Simulation summary

Q: What does r²SCAN give for A15 Nb3Os?
A: The phonon-limited resistivity at 300 K along the most conductive direction (r2SCAN) is 24.06 micro-ohm cm, the ρ_max/ρ_min over crystal directions in r2SCAN is 1, the phonon contribution to the electrical resistivity at 77 K (Ziman formula) is 3.06 micro-ohm cm, the r2SCAN relative temperature coefficient of the electron-phonon resistivity, d(ln ρ)/dT, at 300 K is 0.37 % per K, the Drude relaxation time at 300 K (r2SCAN) is 8.8 fs and the r2SCAN plasma frequency is 4.80 eV.

Task: estimate the r²SCAN result for ThCr2Si2-type BaRu2As2 in I4/mmm, no. 139.
Answer: phonon-limited resistivity at 300 K along the most conductive direction (r2SCAN) 24.89 micro-ohm cm, ρ_max/ρ_min over crystal directions in r2SCAN 1.63, phonon-limited resistivity at 77 K from the Ziman formula (r2SCAN) 4.89 micro-ohm cm, r2SCAN relative temperature coefficient of the electron-phonon resistivity, d(ln ρ)/dT, at 300 K 0.36 % per K, Drude relaxation time at 300 K (r2SCAN) 19.3 fs and r2SCAN plasma frequency 2.98 eV

Q: What does r²SCAN give for Mo2AlSi3 in P4mm?
A: The phonon-limited resistivity at 300 K along the most conductive direction (r2SCAN) is 26.66 micro-ohm cm, the ρ_max/ρ_min over crystal directions in r2SCAN is 3.19, the phonon-limited resistivity at 77 K from the Ziman formula (r2SCAN) is 3.05 micro-ohm cm, the r2SCAN relative temperature coefficient of the electron-phonon resistivity, d(ln ρ)/dT, at 300 K is 0.407 % per K, the Drude relaxation time at 300 K (r2SCAN) is 14.2 fs and the r2SCAN plasma frequency is 3.16 eV.

Task: estimate the r²SCAN result for tetragonal NaCo2P2 in I4/mmm, no. 139.
Answer: phonon-limited resistivity at 300 K along the most conductive direction (r2SCAN) 14.97 micro-ohm cm, ρ_max/ρ_min over crystal directions in r2SCAN 5.94, phonon-limited resistivity at 77 K from the Ziman formula (r2SCAN) 2.50 micro-ohm cm, r2SCAN relative temperature coefficient of the electron-phonon resistivity, d(ln ρ)/dT, at 300 K 0.39 % per K, Drude transport lifetime τtr at T = 300 K 18.6 fs and r2SCAN plasma frequency 3.57 eV

Q: What does r²SCAN give for cubic KAu2 in Fd-3m, no. 227?
A: The phonon-limited resistivity at 300 K along the most conductive direction (r2SCAN) is 23.38 micro-ohm cm, the ρ_max/ρ_min over crystal directions in r2SCAN is 1, the phonon-limited resistivity at 77 K from the Ziman formula (r2SCAN) is 5.47 micro-ohm cm, the r2SCAN relative temperature coefficient of the electron-phonon resistivity, d(ln ρ)/dT, at 300 K is 0.34 % per K, the Drude relaxation time at 300 K (r2SCAN) is 8.1 fs and the r2SCAN plasma frequency is 5.08 eV.

Q: What does r²SCAN give for Ni3In2S2 shandite?
A: The phonon-limited resistivity at 300 K along the most conductive direction (r2SCAN) is 20.58 micro-ohm cm, the ρ_max/ρ_min over crystal directions in r2SCAN is 2.27, the phonon-limited resistivity at 77 K from the Ziman formula (r2SCAN) is 3.79 micro-ohm cm, the r2SCAN relative temperature coefficient of the electron-phonon resistivity, d(ln ρ)/dT, at 300 K is 0.38 % per K, the Drude relaxation time at 300 K (r2SCAN) is 18.3 fs and the r2SCAN plasma frequency is 3.25 eV.

Task: estimate the r²SCAN result for hexagonal ScCuSn in P63mc, no. 186.
Answer: phonon-limited resistivity at 300 K along the most conductive direction (r2SCAN) 16.57 micro-ohm cm, ρ_max/ρ_min over crystal directions in r2SCAN 2.92, phonon-limited resistivity at 77 K from the Ziman formula (r2SCAN) 3.09 micro-ohm cm, r2SCAN relative temperature coefficient of the electron-phonon resistivity, d(ln ρ)/dT, at 300 K 0.366 % per K, Drude relaxation time at 300 K (r2SCAN) 58.8 fs and r2SCAN plasma frequency 1.98 eV

Task: estimate the r²SCAN result for La4P3Se in Pm-3m.
Answer: phonon-limited resistivity at 300 K along the most conductive direction (r2SCAN) 26.08 micro-ohm cm, ρ_max/ρ_min over crystal directions in r2SCAN 1, phonon-limited resistivity at 77 K from the Ziman formula (r2SCAN) 3.62 micro-ohm cm, r2SCAN relative temperature coefficient of the electron-phonon resistivity, d(ln ρ)/dT, at 300 K 0.37 % per K, Drude relaxation time at 300 K (r2SCAN) 18.3 fs and r2SCAN plasma frequency 3.20 eV

Task: estimate the r²SCAN result for tetragonal NiAl5 in I4/mcm, no. 140.
Answer: phonon-limited resistivity at 300 K along the most conductive direction (r2SCAN) 9.87 micro-ohm cm, ρ_max/ρ_min over crystal directions in r2SCAN 1.92, phonon contribution to the electrical resistivity at 77 K (Ziman formula) 1.54 micro-ohm cm, r2SCAN relative temperature coefficient of the electron-phonon resistivity, d(ln ρ)/dT, at 300 K 0.396 % per K, Drude relaxation time at 300 K (r2SCAN) 16.7 fs and r2SCAN plasma frequency 4.50 eV

Task: estimate the r²SCAN result for tetragonal LaNiGe2Si in I4mm, no. 107.
Answer: phonon-limited resistivity at 300 K along the most conductive direction (r2SCAN) 10.31 micro-ohm cm, ρ_max/ρ_min over crystal directions in r2SCAN 3.45, phonon contribution to the electrical resistivity at 77 K (Ziman formula) 1.93 micro-ohm cm, r2SCAN relative temperature coefficient of the electron-phonon resistivity, d(ln ρ)/dT, at 300 K 0.372 % per K, Drude relaxation time at 300 K (r2SCAN) 16.3 fs and r2SCAN plasma frequency 4.72 eV

Task: estimate the r²SCAN result for trigonal scandium monohydride (ScH) in P-3m1, no. 164.
Answer: phonon-limited resistivity at 300 K along the most conductive direction (r2SCAN) 21.72 micro-ohm cm, ρ_max/ρ_min over crystal directions in r2SCAN 4.48, phonon-limited resistivity at 77 K from the Ziman formula (r2SCAN) 4.07 micro-ohm cm, r2SCAN relative temperature coefficient of the electron-phonon resistivity, d(ln ρ)/dT, at 300 K 0.39 % per K, Drude transport lifetime τtr at T = 300 K 15.6 fs and r2SCAN plasma frequency 3.27 eV

Q: What does r²SCAN give for Bf-titanium monoboride?
A: The phonon-limited resistivity at 300 K along the most conductive direction (r2SCAN) is 8.86 micro-ohm cm, the ρ_max/ρ_min over crystal directions in r2SCAN is 2.85, the phonon-limited resistivity at 77 K from the Ziman formula (r2SCAN) is 0.66 micro-ohm cm, the r2SCAN relative temperature coefficient of the electron-phonon resistivity, d(ln ρ)/dT, at 300 K is 0.47 % per K, the Drude relaxation time at 300 K (r2SCAN) is 14.7 fs and the r2SCAN plasma frequency is 4.72 eV.

Task: estimate the r²SCAN result for cubic LiCuH3 in Pm-3m, no. 221.
Answer: phonon-limited resistivity at 300 K along the most conductive direction (r2SCAN) 12.55 micro-ohm cm, ρ_max/ρ_min over crystal directions in r2SCAN 1, phonon-limited resistivity at 77 K from the Ziman formula (r2SCAN) 0.61 micro-ohm cm, r2SCAN relative temperature coefficient of the electron-phonon resistivity, d(ln ρ)/dT, at 300 K 0.597 % per K, Drude relaxation time at 300 K (r2SCAN) 9.2 fs and r2SCAN plasma frequency 6.50 eV

Task: estimate the r²SCAN result for orthorhombic CaCuGa in Imm2, no. 44.
Answer: phonon-limited resistivity at 300 K along the most conductive direction (r2SCAN) 16.67 micro-ohm cm, ρ_max/ρ_min over crystal directions in r2SCAN 2.72, phonon-limited resistivity at 77 K from the Ziman formula (r2SCAN) 4.21 micro-ohm cm, r2SCAN relative temperature coefficient of the electron-phonon resistivity, d(ln ρ)/dT, at 300 K 0.355 % per K, Drude relaxation time at 300 K (r2SCAN) 11.8 fs and r2SCAN plasma frequency 4.14 eV

Q: What does r²SCAN give for tetragonal Y2CdH2 in I4/mmm, no. 139?
A: The phonon-limited resistivity at 300 K along the most conductive direction (r2SCAN) is 21.82 micro-ohm cm, the ρ_max/ρ_min over crystal directions in r2SCAN is 1.91, the phonon-limited resistivity at 77 K from the Ziman formula (r2SCAN) is 4.94 micro-ohm cm, the r2SCAN relative temperature coefficient of the electron-phonon resistivity, d(ln ρ)/dT, at 300 K is 0.363 % per K, the Drude relaxation time at 300 K (r2SCAN) is 12.7 fs and the r2SCAN plasma frequency is 3.85 eV.

Q: What does r²SCAN give for cubic thorium hexaboride (ThB6) in Pm-3m, no. 221?
A: The phonon-limited resistivity at 300 K along the most conductive direction (r2SCAN) is 6.66 micro-ohm cm, the ρ_max/ρ_min over crystal directions in r2SCAN is 1, the phonon-limited resistivity at 77 K from the Ziman formula (r2SCAN) is 0.91 micro-ohm cm, the r2SCAN relative temperature coefficient of the electron-phonon resistivity, d(ln ρ)/dT, at 300 K is 0.48 % per K, the Drude relaxation time at 300 K (r2SCAN) is 16.9 fs and the r2SCAN plasma frequency is 6.59 eV.